Simulation summary

1. elementary step C2H2_ad → 2 CH_ad on Al-terminated Ni2Al3(10-11): rev-vdW-DF2 (remark: not checked against measurements) energy of reaction with all species adsorbed separately -1.43 eV
2. amorphous In-Zn-O with In:Zn = 2:1, O atom (bonded to 3 In at 2.04 to 2.11 Å), defect-free quenched configuration #8: r2SCAN (remark: such values missed their lab check; a learned potential made the glass) ¹⁷O quadrupolar coupling constant C_Q 4.49 MHz, asymmetry η_Q of the quadrupole coupling tensor 0.37
3. gaseous YCl2(NEt2), name: dichloro(diethylamido)yttrium: binary-encounter-Bethe (BEB) theory on G0W0 levels//ωB97X-D3(BJ) (remark: not checked against measurements) maximum total ionisation cross section by electron impact 25.5 Å², electron impact energy at maximum σ_ion 70 eV
4. zero-bias junction of FE ZrO2(001) (Pca2_1) with Ti-terminated TiN(111) on both sides, 8 cation planes thick, rock-salt TiN strained to fit the film, abrupt single-domain model, polarization counted from cubic fluorite, with 1/2 O removed and 1/2 N added for each outermost cation at its top interface, polarized toward the top interface: RPBE on r²SCAN+rVV10 geometries (remark: not checked against measurements; a band edge is near the Fermi level in r2SCAN+rVV10, so carriers may spill into the film) out-of-plane electric field in the film (negative when opposite to the polarization) -3.3 MV/cm
5. cubic ZnS (F-43m) with I on 6.25% of the S sites (1.6×10²¹ cm⁻³), periodic array of neutral dopants, at the undoped r2SCAN lattice, no spin-orbit coupling: TASK on r²SCAN geometries (remark: the same calculation in HSE06 missed its lab check; the sampled k-points may miss some valleys) absorption-edge upshift ΔE (undoped host + jellium, same electron concentration n) 1.027 eV, m*_opt (undoped host + jellium, same electron concentration) 0.485 m0, unscreened plasma frequency of the undoped host with the same number of electrons in a jellium background 2.13 eV
6. zinc-blende ZnS (space group F-43m), Bi on Zn's site: r2SCAN unpaired electron count at charge +1 0.0, unpaired electron count at charge 0 1, unpaired electron count at charge -1 0.0, Bi site-projected magnetic moment inside the PAW augmentation sphere, defect charge 0 0.46 Bohr magnetons
7. cubic diamond (C), substitutional S neighboring substitutional S, charge +2, C3v symmetry, atom: the defect's S with the longer distance to its nearest C, with 3 C and 1 S as neighbours: r2SCAN largest wavenumber from the one-atom partial Hessian (rest of the lattice frozen) 653 cm-1, Einstein wavenumber along the intermediate principal axis (all other atoms fixed) 646 cm-1, Einstein-oscillator wavenumber ν̃_E for one atom vibrating along its axis of smallest force constant in an otherwise rigid lattice 545 cm-1
8. ordered ZnSe0.25S0.75 (space group P-43m), K at the Zn position, alloy with an ordered atomic arrangement: HSE06 (remark: a lower state may be missing; a further charge may be stable; not checked against measurements) most positive stable charge 1 e, lowest charge state that is stable -1 e
9. a-InGaZnO (In:Ga:Zn = 2:3:1), O atom (bonded to 1 In and 2 Ga; 2.97 Å from the defect) at an O vacancy holding two H (charge +2; as one H on metal and a hydroxyl; the missing O was bonded to 1 In and 2 Ga; nearest metals Ga at 1.8 Å, In at 2.2 Å, Ga at 2.5 Å, Ga at 3.4 Å and Ga at 3.8 Å): r2SCAN (remark: not checked against measurements; a learned potential made the glass; without the cell's charged background, about 0.2 eV higher per unit of positive charge; with the core hole its sign may differ) initial-state ΔBE(O 1s) vs. the O mean in the defect-free film 0.05 eV, initial-state O 1s core-level binding energy shift relative to the same atom in the defect-free structure 0.61 eV
10. zinc blende Zn0.67Mg0.33O with La on 12.5% of the cation sites and compensating vacancies on 6.25% of the cation sites, stress-free, one quasi-random Zn23Mg16La6O48 cell: PBEsol (remark: not checked against measurements) lattice parameter a 4.625 Å
11. m-ZrO2(-111) surface hydroxylated with 4.5 bridge-bonded OH per nm², reaction O-Zr(NEtMe)3* + OH → O-Zr(NEtMe)2(OH)* + NEtMe (ligand's substitution by a radical; following O-H* + Zr(NEtMe)4 → O-Zr(NEtMe)3* + HNEtMe; the grafted Zr is bonded to two O of the surface), 1.33 nm² surface cell: rev-vdW-DF2//r²SCAN+rVV10 (remark: not checked against measurements) E(separated products) − E(separated reactants) -2.03 eV
12. Ga2O3 (amorphous), O atom (bonded to 2 Ga; 3.96 Å from the defect) at interstitial H (charge +1; as a hydroxyl; nearest metals Ga at 2.5 Å, Ga at 2.5 Å, Ga at 2.8 Å, Ga at 2.9 Å and Ga at 3.2 Å): r2SCAN (remark: such values missed their lab check; a learned potential made the glass; includes a lasting rearrangement of the glass; the sign means little, as η is near 1) ¹⁷O quadrupolar coupling constant C_Q -5.50 MHz, asymmetry η_Q of the quadrupole coupling tensor 0.91
13. ZrSiO4 (space group I41/amd), interstitial Cl (Cl_i) diffusion, path: the lowest for long-range travel along one line, charge +1: r2SCAN (remark: a rival form or path lies close; not checked against measurements) E_m(ΔV/V_0 = -1.5%, hydrostatic strain) 0.349 eV, E_m(ΔV/V_0 = +1.5%, hydrostatic strain) 0.201 eV, activation energy for migration under -2% biaxial strain in the (001) plane 0.539 eV, activation energy for migration under +2% biaxial strain in the (001) plane 0.062 eV, E_m under [100] uniaxial stress at -1% strain (most favourable orientation) 0.262 eV, E_m under [100] uniaxial stress at +1% strain (most favourable orientation) 0.148 eV
14. reaction (MeCp)* → cyclo[C(CH2)CHCHCHCH]* + H* on Rh(100): optB88-vdW//rev-vdW-DF2 (remark: the same calculation in rev-vdW-DF2 missed its lab check) activation energy (E_a) relative to the adsorbed reactant state 0.41 eV
15. amorphous Ga-Zn-O with Ga:Zn = 5:1, Zn atom (bonded to 5 O; 3.79 Å from the defect) at an O vacancy holding one H (charge -1; as H on metal; the missing O was bonded to 3 Ga; nearest metals Ga at 1.6 Å, Ga at 1.7 Å, Ga at 2.1 Å, Ga at 3.2 Å and Ga at 3.6 Å): HSE06 on r²SCAN geometries (remark: such values missed their lab check; a learned potential made the glass; metals trap two of the electrons) ⁶⁷Zn NMR quadrupolar coupling parameter C_Q -10.2 MHz
16. O-site vacancy in 5:1 In:Mg amorphous oxide (cation atomic ratio), per-site values, averaged: DD-PBE0 (remark: a learned potential made the glass; leaves out levels buried in the valence band, so may be too shallow; some of its traps are shallow in r2SCAN, and may ionise in a larger cell) filled Kohn-Sham defect level relative to the conduction band minimum, charge 0 -1.33 eV
17. α-cristobalite SiO2(101) surface with 4.9 single silanol groups per nm², band of the O-H stretch of weakly hydrogen-bonded OH bonded to Hf and Si (one mode per cell) at the reacting site after the step O-HfCl3* + iPrOH → O-HfCl2(OiPr)* + HCl (earlier: HfCl4 binds at O-H and loses Cl as HCl), cell area 1.6 nm²: PBEsol (remark: such values missed their lab check in r2SCAN+rVV10; another conformer than in r2SCAN+rVV10; the product may have lower forms) harmonic wavenumber 3306 cm-1
18. wurtzite AlN, B at the Al position neighboring Be at the Al position, charge 0, spin 1/2, about C1 symmetry, nucleus: N with 1 B at 1.67 Å and 3 Al at 1.93 to 1.94 Å, 2.5 Å from the atom with the most spin: r²SCAN on HSE06 geometries (remark: in a test radical the isotropic part was over 25% off the all-electron value) a_iso(¹⁴N) 17.4 MHz, nitrogen-14 anisotropic hyperfine parameter (A∥ − a)/2 5.14 MHz
19. CuAl2 (space group I4/mcm), self-supporting film (orientation (101), thickness 0.75 nm), 12 atomic planes, both surfaces ending in Al 0.34 Å above the adjacent Cu plane as cut, ordered O overlayer adsorbed on the upper surface at a coverage of 4.3 atoms nm⁻²: r2SCAN (remark: not checked against measurements) surface binding energy per adsorbed O atom with respect to ½ O2 (negative if favourable, not ZPE-corrected) -4.07 eV
20. reaction CH4* → CH3* + H* on Si-terminated C54-TiSi2(111) precovered with 10.3 CH3 per nm², surface cell area 1.36 nm²: rev-vdW-DF2 (remark: the layer has a lower arrangement that the search missed; the barrier may be too high, as the path starts above the reactants' lowest state; the surface itself rearranges; counts from the reactant's rearranged layer; the top may be too high, as its layer is in a higher form than the reactant's; may include a further rebuilding of the surface) C-H bond length in the transition state (breaking bond) 1.62 Å, abs(ν_imag) at the TS, rigid slab 1018 cm-1, q_ads(TS), net Bader charge -0.60 e, zero-point energy contribution to the forward activation barrier -0.08 eV
21. gas-phase ligand-exchange reaction HfI4 + SiCl4 → HfClI3 + SiCl3I: PBE0-D3(BJ)//ωB97X-D3(BJ) (remark: not checked against measurements) singlet TS enthalpy relative to isolated reactants (T = 298 K) 92.0 kJ mol⁻¹
22. interstitial H in amorphous In-Sn oxide (In:Sn = 1:1), Fermi level at the conduction band minimum, against ½H2: HISS (remark: a learned potential made the glass; not checked against measurements) SD of E_form over sites (charge state +1) 0.27 eV, site-to-site spread (1σ) in the formation energy of the -1 state with only the hydride counted for the -1 state 0.28 eV
23. amorphous Ga-Zn-O with Ga:Zn = 1:5, O atom (bonded to 1 Ga and 3 Zn; 2.79 Å from the defect) at an O vacancy (charge +2; the missing O was bonded to 2 Ga and 1 Zn; nearest metals Zn at 2.3 Å, Ga at 2.9 Å, Ga at 2.9 Å, Zn at 3.0 Å and Zn at 3.2 Å): LAK on r²SCAN geometries (remark: such values missed their lab check; a learned potential made the glass; includes a lasting rearrangement of the glass) ¹⁷O quadrupolar coupling constant C_Q 2.27 MHz
24. reaction H2* + F* → HF* + H* on Si-terminated ZrSi2(021) (axes c < a < b): r²SCAN+rVV10//rev-vdW-DF2 (remark: not checked against measurements) energy of reaction with all species adsorbed separately 0.63 eV
25. SiC (space group P63mc), vacancy-type Frank partial, C core, with interstitial C at the core,, 4H, 1/4[0001] Burgers vector, ⟨11-20⟩ line, (0001) fault, lowest core configuration found, one defect per 12.3 Å of dislocation line: r2SCAN (remark: not checked against measurements) +1/0 charge-state transition energy at the dislocation core, referenced to the bulk valence band edge 0.91 eV, Fermi level above the bulk VBM at which the defect in the bulk changes between charge states +2 and +1 0.63 eV, Fermi level above the bulk VBM at which the defect in the bulk changes between charge states +1 and 0 1.13 eV, Fermi level above the bulk VBM at which the defect in the bulk changes between charge states 0 and -1 2.22 eV, Fermi level above the bulk VBM at which the defect in the bulk changes between charge states -1 and -2 2.32 eV
26. decomposition of chemisorbed or physisorbed Hf(NH2)F3 to surface-bound Hf(NH2)F2 and F on Hf/N-terminated HfN(100): RPBE//rev-vdW-DF2 (remark: this method puts whole depositions too far uphill) energy of reaction with all species adsorbed separately 0.16 eV
27. antipolar orthorhombic (Pbca) HfO2 with Al on 6.25% of the cation sites and Ta on 6.25% of the cation sites, clamped to the polar phase's (001) plane at -2% biaxial strain, in its own lowest orientation, one quasi-random Hf28Al2Ta2O64 cell: r²SCAN+rVV10 (remark: not checked against measurements) min(a_pc, b_pc, c_pc) 4.880 Å, median of the three pseudocubic lattice parameters 5.129 Å, length of the longest pseudocubic cell edge 5.190 Å
28. Si0.5Ge0.5(100)-(2×1), with one H on each dimer atom, etch step (*Si)SiH3 + *Ge-H → *Si-*Ge + SiH4(g) (SiH4 leaving, with a neighbour's H; once the site has reacted with 2 H2), at the Si that starts bonded to H at 1.48, H at 1.49, H at 1.49 and Si at 2.35 Å, whose 2.35 Å bond breaks, 1.22 nm² cell: RPBE//r²SCAN+rVV10 (remark: not checked against measurements; one random arrangement of the alloy; the atom is taken from another neighbour than the equation's) reaction energy (to the separated products, at the best site found) 0.50 eV
29. H–H bond cleavage (H2* → 2 H*) on Ir(211) at a Cp precoverage of 2.2 per nm², surface cell area 1.82 nm²: harmonic transition-state theory on rev-vdW-DF2 (remark: this method missed its lab check on clean surfaces' barriers; any barrier to entering the layer is left out; the saddle is mainly another motion than the bond's breaking) log10 of the unblocked reaction probability per gas-surface encounter at 300 °C (no blocking by the layer) -1.0
30. substitutional In on a top-layer N site of the TiN(100) surface, In displaced from the lattice site after relaxation: BEEF-vdW on rescaled rev-vdW-DF2 geometries (remark: the same calculation in rev-vdW-DF2 missed its lab check on pure metals; run without spin, though it may be magnetic; reference state: run without spin, though it may be magnetic) solute segregation energy (zero at the corresponding site 4.3 Å deep, negative where this site is more stable) -8.31 eV
31. hexagonal La2O3 (space group P-3m1), Si on La's site next to a vacancy of O, charge 0, spin 1/2, on the O site with 4 La at a mean 2.39 Å, about Cs symmetry, nucleus: O with 4 La at 2.36 to 2.41 Å, 4.66 Å from the atom with the most spin: r²SCAN on HSE06 geometries (remark: this charge is never the stable one; the sign means little, as η is near 1) e²qQ/h for ¹⁷O -0.54 MHz
32. the aqueous cleavage of the Y-O bond of Y(OH)2(H2O)-OY(OH)2(H2O) (a cluster model of Y2O3) by acid hydrolysis with H3O⁺, 3 further explicit waters, etchant at 1 mol/L, hydrolysis: LC-ωPBE-D3(BJ)/SMD//B3LYP-D4 (remark: this method missed its lab check; the change with temperature is unreliable; the metal has fewer neighbors than in many solids, so may react far more easily than its film; the metal may hold too few waters; ωB97M-V's barriers on metals are below measured ones; forms with a further bridge, which can be much lower, were left out) log10 k (Eyring, per bond, k in s⁻¹, 80 °C, 1 M etchant) 6.9, log10 k (Eyring, per bond, k in s⁻¹, 160 °C, 1 M etchant) 7.7